HSE06+rVV10 on r²SCAN+rVV10 geometries run on one Au atom on a free-standing 1H-WS2 sheet with a WS3 vacancy complex cut from the top side, three S neighbours of the missing W being absent, adatom arriving from the upper side, at its relaxed position, 77-atom periodic layer finished: HOMO energy relative to the vacuum level on the atom's side = -5.69 eV, E_LUMO − E_vac (atom side) = -4.96 eV
r²SCAN+rVV10 run on one Li atom on free-standing monolayer 1H-MoS2 with a vacancy of one Mo and all its six S neighbours, where it lands, in a periodic sheet of 74 atoms finished: HOMO energy relative to the vacuum level on the atom's side = -5.75 eV, E_LUMO − E_vac (atom side) = -5.37 eV